Calculated properties

When C6H8B2Te4 in P-1 (at 1 GPa) is calculated with GLLB-SC, the computed minimum direct band gap is 2.260 eV.